We ran r2SCAN on the C-O interstitial pair in W (Im-3m, cubic) (108-atom host supercell) and found that its distance between the carbon and oxygen atoms in the most energetically favorable arrangement found is 2.51 Å.